First-principles data

A Ga atom (bonded to 4 O; 3.41 Å from the defect) at an O vacancy (charge 0; the missing O was bonded to 3 Ga; nearest metals Ga at 1.4 Å, Ga at 1.5 Å, Ga at 2.8 Å, Ga at 3.2 Å and Ga at 3.3 Å) in amorphous Ga2O3 was studied in r2SCAN meta-GGA (remark: not checked against measurements; a learned potential made the glass; with the core hole its sign may differ), where its Ga 1s binding energy shift in the initial-state approximation, relative to the Ga mean in the pristine film equals -0.08 eV and its initial-state gallium 1s core-electron binding energy minus that of the same atom without the defect equals 0.21 eV.
Within r2SCAN meta-GGA, a Ga atom (bonded to 5 O; 3.30 Å from the defect) at an O vacancy with one H 3.6 Å away (charge -1; as H on metal; the missing O was bonded to 1 In and 2 Ga; the metals nearest to the vacant site are In at 1.5 Å, Ga at 1.7 Å, In at 2.5 Å, Ga at 3.0 Å and Ga at 3.3 Å) in amorphous In-Ga-O with In:Ga = 1:2 (remark: not checked against measurements; a learned potential made the glass; metals trap two of the electrons, and in HSE06 such forms are almost never as stable as charge +1; without the cell's charged background, about 0.2 eV higher per unit of positive charge; with the core hole its sign may differ) is found to have a Ga 1s binding energy shift in the initial-state approximation, relative to the Ga mean in the pristine film of 0.00 eV and an initial-state gallium 1s core-electron binding energy minus that of the same atom without the defect of 0.16 eV.
A Ga atom (bonded to 4 O; 3.17 Å from the defect) at interstitial H (charge -1; as H on metal; nearest metals Ga at 1.6 Å, In at 2.5 Å, In at 2.8 Å, In at 3.0 Å and Ga at 3.2 Å) in amorphous In-Ga-O with In:Ga = 2:1 was studied in r2SCAN meta-GGA (remark: not checked against measurements; a learned potential made the glass; usually not the lowest form at this charge; without the cell's charged background, about 0.2 eV higher per unit of positive charge; with the core hole its sign may differ), where its Ga 1s binding energy shift in the initial-state approximation, relative to the Ga mean in the pristine film equals 0.02 eV and its initial-state gallium 1s core-electron binding energy minus that of the same atom without the defect equals -0.30 eV.
Within r2SCAN meta-GGA, a Ga atom (with a share of the trapped electrons; neighbours O at 1.88, 1.90 and 1.97 Å; nearest metal Ga at 2.49 Å; 1.21 Å from the defect) at an O vacancy (charge 0; the missing O was bonded to 3 Ga; nearest metals Ga at 1.2 Å, Ga at 1.7 Å, Ga at 2.6 Å, Ga at 3.1 Å and Ga at 3.1 Å) in amorphous Ga-Zn-O with Ga:Zn = 5:1 (remark: not checked against measurements; a learned potential made the glass; includes a lasting rearrangement of the glass; with the core hole its sign may differ) is found to have a Ga 1s binding energy shift in the initial-state approximation, relative to the Ga mean in the pristine film of 0.16 eV and an initial-state gallium 1s core-electron binding energy minus that of the same atom without the defect of 0.15 eV.
A Ga atom (bonded to 4 O; 3.18 Å from the defect) at an O vacancy holding two H (charge 0; as two H on metals; the missing O was bonded to 3 Ga; nearest metals Ga at 1.9 Å, Ga at 2.0 Å, Ga at 2.1 Å, Ga at 3.7 Å and Ga at 3.9 Å) in amorphous In-Ga-O with In:Ga = 1:5 was studied in r2SCAN meta-GGA (remark: not checked against measurements; a learned potential made the glass; with the core hole its sign may differ), where its Ga 1s binding energy shift in the initial-state approximation, relative to the Ga mean in the pristine film equals 0.65 eV and its initial-state gallium 1s core-electron binding energy minus that of the same atom without the defect equals 0.09 eV.
Within r2SCAN meta-GGA, a Ga atom (bonded to 4 O; 3.89 Å from the defect) at an O vacancy (charge 0; the missing O was bonded to 1 In, 1 Ga and 2 Zn; nearest metals In at 1.7 Å, Zn at 1.9 Å, Zn at 2.2 Å, Ga at 2.6 Å and In at 3.6 Å) in amorphous multicomponent oxide with In, Ga and Zn cations in a mole ratio of 3:2:1 (remark: not checked against measurements; a learned potential made the glass; includes a lasting rearrangement of the glass; with the core hole its sign may differ) is found to have a Ga 1s binding energy shift in the initial-state approximation, relative to the Ga mean in the pristine film of -0.23 eV and an initial-state gallium 1s core-electron binding energy minus that of the same atom without the defect of -0.04 eV.
A Ga atom (with a share of the trapped electrons; neighbours O at 1.85, 1.85 and 1.94 Å; nearest metal In at 2.70 Å; 1.68 Å from the defect) at an O vacancy with one H 2.5 Å away (charge -1; as H on metal; the missing O was bonded to 2 In, 1 Ga and 1 Zn; the metals nearest to the vacant site are In at 1.6 Å, Ga at 1.7 Å, Zn at 2.3 Å, In at 2.6 Å and In at 3.5 Å) in amorphous multicomponent oxide with In, Ga and Zn cations in a mole ratio of 2:3:1 was studied in r2SCAN meta-GGA (remark: not checked against measurements; a learned potential made the glass; metals trap two of the electrons, and in HSE06 such forms are almost never as stable as charge +1; without the cell's charged background, about 0.2 eV higher per unit of positive charge; with the core hole its sign may differ), where its Ga 1s binding energy shift in the initial-state approximation, relative to the Ga mean in the pristine film equals -0.24 eV and its initial-state gallium 1s core-electron binding energy minus that of the same atom without the defect equals -0.07 eV.
Within r2SCAN meta-GGA, a Ga atom (bonded to 5 O; 3.52 Å from the defect) at an O vacancy holding one H (charge +1; as H on metal; the missing O was bonded to 2 Ga and 1 Zn; nearest metals Ga at 1.7 Å, Zn at 1.8 Å, Ga at 3.0 Å, Zn at 3.3 Å and Ga at 3.5 Å) in amorphous Ga-Zn oxide (Ga:Zn = 2:1) (remark: not checked against measurements; a learned potential made the glass; without the cell's charged background, about 0.2 eV higher per unit of positive charge; with the core hole its sign may differ) is found to have a Ga 1s binding energy shift in the initial-state approximation, relative to the Ga mean in the pristine film of -0.16 eV and an initial-state gallium 1s core-electron binding energy minus that of the same atom without the defect of -0.14 eV.
Within r2SCAN meta-GGA, a Ga atom (neighbours O at 1.82, 1.83 and 1.85 Å; H at 1.71 Å; nearest metal Zn at 3.07 Å; 1.71 Å from the defect) at an O vacancy holding one H (charge +1; as H on metal; the missing O was bonded to 3 Ga; nearest metals Ga at 1.8 Å, Ga at 1.9 Å, Ga at 2.5 Å, Zn at 3.4 Å and Zn at 3.6 Å) in amorphous Ga-Zn-O with Ga:Zn = 1:2 (remark: not checked against measurements; a learned potential made the glass; includes a lasting rearrangement of the glass; without the cell's charged background, about 0.2 eV higher per unit of positive charge; with the core hole its sign may differ) is found to have a Ga 1s binding energy shift in the initial-state approximation, relative to the Ga mean in the pristine film of 0.73 eV and an initial-state gallium 1s core-electron binding energy minus that of the same atom without the defect of 0.51 eV.
Within r2SCAN meta-GGA, a Ga atom (bonded to 4 O; 2.52 Å from the defect) at an O vacancy (charge +2; the missing O was bonded to 3 Ga; nearest metals Ga at 1.8 Å, Ga at 2.2 Å, Ga at 2.5 Å, Zn at 2.9 Å and Zn at 3.8 Å) in amorphous Ga-Zn-O with Ga:Zn = 1:1 (remark: not checked against measurements; a learned potential made the glass; includes a lasting rearrangement of the glass; without the cell's charged background, about 0.2 eV higher per unit of positive charge; with the core hole its sign may differ) is found to have a Ga 1s binding energy shift in the initial-state approximation, relative to the Ga mean in the pristine film of -0.05 eV and an initial-state gallium 1s core-electron binding energy minus that of the same atom without the defect of 0.05 eV.
Within r2SCAN meta-GGA, a Ga atom (bonded to 5 O; 2.78 Å from the defect) at interstitial H (charge +1; as a hydroxyl; nearest metals Ga at 2.5 Å, In at 2.7 Å, In at 2.7 Å, Ga at 2.8 Å and In at 3.1 Å) in amorphous In-Ga-O with In:Ga = 1:1 (remark: not checked against measurements; a learned potential made the glass; without the cell's charged background, about 0.2 eV higher per unit of positive charge; with the core hole its sign may differ) is found to have a Ga 1s binding energy shift in the initial-state approximation, relative to the Ga mean in the pristine film of -0.10 eV and an initial-state gallium 1s core-electron binding energy minus that of the same atom without the defect of -0.01 eV.
A Ga atom (bonded to 4 O and 1 H; to 4 O without the defect; 1.77 Å from the defect) at interstitial H (charge -1; as H on metal; nearest metals Zn at 1.6 Å, Ga at 1.8 Å, In at 2.8 Å, In at 3.1 Å and In at 3.3 Å) in amorphous In-Ga-Zn oxide (In:Ga:Zn = 2:1:2) was studied in r2SCAN meta-GGA (remark: not checked against measurements; a learned potential made the glass; usually not the lowest form at this charge; without the cell's charged background, about 0.2 eV higher per unit of positive charge; with the core hole its sign may differ), where its Ga 1s binding energy shift in the initial-state approximation, relative to the Ga mean in the pristine film equals -0.21 eV and its initial-state gallium 1s core-electron binding energy minus that of the same atom without the defect equals -0.32 eV.
Within r2SCAN meta-GGA, a Ga atom (bonded to 5 O; 3.28 Å from the defect) at an O vacancy holding two H (charge +2; as one H on metal and a hydroxyl; the missing O was bonded to 3 In and 1 Zn; nearest metals In at 2.1 Å, In at 2.3 Å, Zn at 2.3 Å, In at 2.6 Å and Ga at 3.3 Å) in amorphous multicomponent oxide with In, Ga and Zn cations in a mole ratio of 4:1:1 (remark: not checked against measurements; a learned potential made the glass; without the cell's charged background, about 0.2 eV higher per unit of positive charge; with the core hole its sign may differ) is found to have a Ga 1s binding energy shift in the initial-state approximation, relative to the Ga mean in the pristine film of -0.21 eV and an initial-state gallium 1s core-electron binding energy minus that of the same atom without the defect of 0.07 eV.
Within r2SCAN meta-GGA, a Ga atom (bonded to 5 O; to 4 O without the defect; 3.81 Å from the defect) at an O vacancy (charge +2; the missing O was bonded to 1 Ga and 2 Zn; nearest metals Zn at 1.8 Å, Zn at 1.8 Å, Ga at 2.9 Å, Zn at 3.1 Å and Zn at 3.5 Å) in amorphous Ga-Zn oxide (Ga:Zn = 1:5) (remark: not checked against measurements; a learned potential made the glass; without the cell's charged background, about 0.2 eV higher per unit of positive charge; with the core hole its sign may differ) is found to have a Ga 1s binding energy shift in the initial-state approximation, relative to the Ga mean in the pristine film of 0.41 eV and an initial-state gallium 1s core-electron binding energy minus that of the same atom without the defect of 0.32 eV.
A Ga atom (bonded to 4 O; 3.98 Å from the defect) at interstitial H (charge +1; as a hydroxyl; nearest metals In at 2.7 Å, In at 2.8 Å, Zn at 2.9 Å, Zn at 2.9 Å and Ga at 3.1 Å) in amorphous multicomponent oxide with In, Ga and Zn cations in a mole ratio of 1:1:2 was studied in r2SCAN meta-GGA (remark: not checked against measurements; a learned potential made the glass; without the cell's charged background, about 0.2 eV higher per unit of positive charge; with the core hole its sign may differ), where its Ga 1s binding energy shift in the initial-state approximation, relative to the Ga mean in the pristine film equals -0.12 eV and its initial-state gallium 1s core-electron binding energy minus that of the same atom without the defect equals 0.06 eV.
A Ga atom (bonded to 5 O; 3.86 Å from the defect) at an O vacancy with two H 2.2 and 4.7 Å away (charge +2; as one H on metal and a hydroxyl; the missing O was bonded to 2 In, 1 Ga and 1 Zn; the metals nearest to the vacant site are Zn at 2.0 Å, Ga at 2.1 Å, In at 2.5 Å, In at 2.9 Å and Ga at 3.2 Å) in amorphous multicomponent oxide with In, Ga and Zn cations in a mole ratio of 1:2:1 was studied in r2SCAN meta-GGA (remark: not checked against measurements; a learned potential made the glass; without the cell's charged background, about 0.2 eV higher per unit of positive charge; with the core hole its sign may differ), where its Ga 1s binding energy shift in the initial-state approximation, relative to the Ga mean in the pristine film equals 0.16 eV and its initial-state gallium 1s core-electron binding energy minus that of the same atom without the defect equals -0.10 eV.
A Ga atom (bonded to 4 O; 3.60 Å from the defect) at an O vacancy (charge +2; the missing O was bonded to 3 Ga; nearest metals Ga at 1.7 Å, Ga at 2.3 Å, Ga at 2.3 Å, Ga at 3.4 Å and Ga at 3.6 Å) in amorphous In-Ga-Zn oxide (In:Ga:Zn = 1:4:1) was studied in r2SCAN meta-GGA (remark: not checked against measurements; a learned potential made the glass; without the cell's charged background, about 0.2 eV higher per unit of positive charge; with the core hole its sign may differ), where its Ga 1s binding energy shift in the initial-state approximation, relative to the Ga mean in the pristine film equals 0.33 eV and its initial-state gallium 1s core-electron binding energy minus that of the same atom without the defect equals 0.26 eV.